DFT results

bulk diffusion of Au in fcc Ir by RPBE (remark: the same calculation in r2SCAN missed its lab check) -> total activation energy for diffusion 3.72 eV
Ni diffusion along the coincidence interface between Rh (111) and the Al-terminated (0001) face of α-Al2O3, matched at 3:1 surface cells, rotated by 30°, Al2O3 strained by -2.2% and -2.2% by GGA-PBEsol (remark: the same calculation in r2SCAN missed its lab check; an idealized interface; the cell's two interfaces act on each other across the thin layer) -> sum of migration energy along [-101] and any defect formation energy 2.66 eV, sum of migration energy along [1-21] and any defect formation energy 2.66 eV, minimum activation energy over directions, referenced to bulk diffusion -1.11 eV, effective boundary activation energy with segregation, Qgb + E_seg, minus the bulk activation energy (lowest-Q direction) -1.28 eV
Zn diffusing along the (11-21)[1-100] STGB of hcp Ru by RPBE (remark: the same calculation in r2SCAN missed its lab check) -> sum of migration energy along [1-100] and any defect formation energy 2.99 eV, sum of migration energy along [11-2-6] and any defect formation energy 2.99 eV, minimum activation energy over directions, referenced to bulk diffusion -1.42 eV, effective boundary activation energy with segregation, Qgb + E_seg, minus the bulk activation energy (lowest-Q direction) -1.97 eV
chlorine diffusion in the Cu lattice by RPBE (remark: the same calculation in r2SCAN missed its lab check) -> total activation energy for diffusion 1.24 eV